{"formula": "InRhO₃ perovskite", "xc": "HSE", "calculated band gap [eV]": 2.19}
{"formula": "GdBiI₆", "sg": "C2, #5", "xc": "HSE", "calculated band gap [eV]": 3.46}
{"formula": "KYAs₂O₇", "sg": "C2, #5", "xc": "HSE", "calculated band gap [eV]": 5.85}
{"formula": "LiUCl₄", "sg": "I4₁/a, #88", "xc": "HSE", "calculated band gap [eV]": 3.41}
{"formula": "Rb₂BaCr₃F₁₂", "sg": "R3̄m, #166", "xc": "HSE", "calculated band gap [eV]": 0.00}
{"formula": "LaRhPdSi2", "sg": "I-4m2", "xc": "HSE", "calculated band gap [eV]": 0.00}
{"formula": "CsNiRhF₆", "sg": "P312, #149", "xc": "r2SCAN+U", "calculated band gap [eV]": 2.73}
{"formula": "La6Ga2NF", "sg": "Fm-3m", "xc": "r2SCAN+rVV10", "calculated band gap [eV]": 0.00}
{"formula": "LaAl₂AmO₆", "sg": "Imm2, #44", "xc": "HSE", "calculated band gap [eV]": 2.65}
{"formula": "SrHgSn", "sg": "P6₃mc, #186", "xc": "HSE", "calculated band gap [eV]": 0.00}
{"formula": "K₃UGe₂O₈", "sg": "P3̄m1, #164", "xc": "HSE", "calculated band gap [eV]": 3.84}
{"formula": "KHg₂AlSe₄", "sg": "I222, #23", "xc": "HSE", "calculated band gap [eV]": 1.90}
{"formula": "LaUPu₂O₈", "sg": "Pmmm, #47", "xc": "HSE", "calculated band gap [eV]": 1.48}
{"formula": "Ti3CuZn2", "sg": "P4/mmm", "xc": "r²SCAN", "calculated band gap [eV]": 0.00}
{"formula": "Na₄CrIr₃S₈", "sg": "R3̄m, #166", "xc": "HSE", "calculated band gap [eV]": 2.10}
{"formula": "Rb₂BeTe₂", "sg": "Ibam, #72", "xc": "HSE", "calculated band gap [eV]": 3.27}